Simulation summary

Q: What does DFT (PBE) give for the (001) surface of galena (PbS) (Fm-3m) (6.0 Å film)?
A: The electron affinity χ is 2.8 eV.
In the lab, PbS (Fm-3m) shows an electron affinity of 4.6 eV (300 K).

Q: What does DFT (PBE) give for the (110) Cs2PdF6 surface (Fm-3m, cubic) (9.5 Å thick film)?
A: The electron affinity χ is 5.1 eV.

Q: What does HSE06@PBE give for a sheet of SnSSe (C2/m, monoclinic) (2 monolayers)?
A: The electron affinity χ is 5.1 eV.

Task: estimate the DFT-LDA result for a sheet of InGaSeTe (remark: doubtful).
Answer: electron affinity χ 4.9 eV